Computed values

Calculations on BaPtZn3 [I4mm] with HSEsol+SOC yield a density of electronic states g(E) within roughly 0.2 eV on either side of the Fermi level of 0.419 states/eV per atom.
Calculations on a (100)-oriented film of Ca1 In2 Pd4 (about 8 Å thick (on the ordered crystal's own axes), with Ga for the outermost In) with r²SCAN (remark: doubtful) yield a density of electronic states g(E) within roughly 0.2 eV on either side of the Fermi level of 0.461 states/eV per atom.
With vdW-DF, we obtain for the (100) surface of CaRh2GaGe [P4/nmm] (4.1 Å film) a density of electronic states g(E) within roughly 0.2 eV on either side of the Fermi level of 0.524 states/eV per atom.
With HSE, we obtain for Cu3Au-type PtNi₃ a density of electronic states g(E) within roughly 0.2 eV on either side of the Fermi level of 0.429 states/eV per atom, a spin polarization near the Fermi level of -41.25 % and a highest spin magnetic moment among all atomic sites of 0.943 μB.
With GGA-PBEsol, we obtain for a (101̄0)-oriented surface of Ga1 Mg2 [P6̄2m] (13.4 Å film) a density of electronic states g(E) within roughly 0.2 eV on either side of the Fermi level of 0.343 states/eV per atom.
With MVS, we obtain for the (110) surface of MgRhPdZn [F-43m] (4.3 Å film) a density of electronic states g(E) within roughly 0.2 eV on either side of the Fermi level of 0.426 states/eV per atom.
Calculations on a (110)-oriented surface of Co1 Ga1 Nb1 Rh1 [F4̄3m] (6.4 Å film) with r²SCAN yield a density of electronic states g(E) within roughly 0.2 eV on either side of the Fermi level of 0.547 states/eV per atom, a spin polarization near the Fermi level of -0.37 % and a highest spin magnetic moment among all atomic sites of 1.353 μB.
Calculations on the (110) surface of PdCrO4 [I41md] (8.9 Å film) with GGA-PBEsol yield a density of electronic states g(E) within roughly 0.2 eV on either side of the Fermi level of 0.326 states/eV per atom, a spin polarization near the Fermi level of 37.86 % and a highest spin magnetic moment among all atomic sites of 1.473 μB.
With r²SCAN, we obtain for a (101̄0)-oriented surface of Ba1 In1 Rh2 [R3̄m] (8.0 Å film) a density of electronic states g(E) within roughly 0.2 eV on either side of the Fermi level of 0.574 states/eV per atom.
With mBEEF, we obtain for a (112̄0)-oriented surface of Bi1 O6 Ru2 [P3̄1m] (10.4 Å film) a density of electronic states g(E) within roughly 0.2 eV on either side of the Fermi level of 0.716 states/eV per atom.
Calculations on Cu4 Rh1 Zn5 [P4/mmm] with GGA-PBEsol yield a density of electronic states g(E) within roughly 0.2 eV on either side of the Fermi level of 0.275 states/eV per atom.
Calculations on a (010)-oriented surface of Al2 Co1 Si2 [C2/m] (5.5 Å film) with vdW-DF3-opt1 yield a density of electronic states g(E) within roughly 0.2 eV on either side of the Fermi level of 0.422 states/eV per atom.
Calculations on a (001)-oriented film of C1 Si1 Ti3 (about 12 Å thick (on the ordered crystal's own axes), with Ta for the outermost Ti) with HSE yield a density of electronic states g(E) within roughly 0.2 eV on either side of the Fermi level of 0.398 states/eV per atom.
With r²SCAN, we obtain for a (100)-oriented surface of F1 S2 Sn1 Sr1 [P4/nmm] (3.9 Å film) a density of electronic states g(E) within roughly 0.2 eV on either side of the Fermi level of 0.683 states/eV per atom.
Calculations on Cr1 N5 Ti2 Zr2 [I4mm] with MS-B86bl (remark: not the ground state) yield a density of electronic states g(E) within roughly 0.2 eV on either side of the Fermi level of 0.353 states/eV per atom, a spin polarization near the Fermi level of -6.29 % and a highest spin magnetic moment among all atomic sites of 2.695 μB.
Calculations on a (100)-oriented surface of Ga2 Pt2 Zn1 [P4/mbm] (6.9 Å film) with r²SCAN+SOC yield a density of electronic states g(E) within roughly 0.2 eV on either side of the Fermi level of 0.311 states/eV per atom.
With BEEF-vdW, we obtain for a (001)-oriented film of Ge1 Hf1 Nb2 (about 8 Å thick (on the ordered crystal's own axes), with Zr for the outermost Nb) a density of electronic states g(E) within roughly 0.2 eV on either side of the Fermi level of 0.999 states/eV per atom.
Calculations on a (100)-oriented surface of N2 Ti1 V2 W1 [Imm2] (3.9 Å film) with r²SCAN yield a density of electronic states g(E) within roughly 0.2 eV on either side of the Fermi level of 0.551 states/eV per atom.
With r²SCAN, we obtain for Cu2 In1 Ir1 Sc4 [R3̄m] a density of electronic states g(E) within roughly 0.2 eV on either side of the Fermi level of 0.579 states/eV per atom.
Calculations on As1 Sb2 Sn3 [I4/mmm] with SCAN+rVV10 yield a density of electronic states g(E) within roughly 0.2 eV on either side of the Fermi level of 0.436 states/eV per atom.
With GGA-PBEsol, we obtain for Ba1 Pd1 Sb2 [Cmcm] (remark: doubtful) a density of electronic states g(E) within roughly 0.2 eV on either side of the Fermi level of 0.308 states/eV per atom.
Calculations on a (0001)-oriented surface of Ni2 Se3 Sn1 [P3̄m1] (10.1 Å film) with WC yield a density of electronic states g(E) within roughly 0.2 eV on either side of the Fermi level of 0.655 states/eV per atom.
Calculations on a (110)-oriented surface of N5 Zr6 [C2/m] (9.3 Å film) with HSE yield a density of electronic states g(E) within roughly 0.2 eV on either side of the Fermi level of 0.355 states/eV per atom.
Calculations on a (100)-oriented surface of Ba1 Sc1 Sn1 [P4/nmm] (9.9 Å film) with r²SCAN+rVV10 yield a density of electronic states g(E) within roughly 0.2 eV on either side of the Fermi level of 1.275 states/eV per atom.